DFT results

Q: What does rev-vdW-DF2 give for an ordered monolayer of the silanetriol C4H12O3Si (O-H* + R-Si(OH)3 → O-Si(OH)2R* + H2O, R = butyl) on hydroxylated wurtzite ZnO(0001), with 5.6 bridging OH per nm² (3.7 molecules per nm², 2 per cell) (remark: not checked against measurements; the polar slab has an unscreened field; the silanes aren't cross-linked; protons moved, so the layer isn't quite the equation's product; includes a rearrangement of the surface)?
A: The monolayer formation energy per molecule from the uncoated substrate and the vapor (negative values favorable) is -1.79 eV and the areal reaction energy ΔE/A (uncoated surface and gas as reference, ΔE < 0 favorable) is -6.6 eV/nm².

Task: estimate the optB88-vdW on rev-vdW-DF2 geometries result for an ordered monolayer of the alcohol C18H38O (R-OH → RO* + H*, R = octadecyl, H* on a surface anion) on bare tetragonal SrTiO3(001), TiO2-ended (3.3 molecules per nm², 1 per cell) (remark: not checked against measurements).
Answer: monolayer formation energy per molecule from the uncoated substrate and the vapor (negative values favorable) -3.58 eV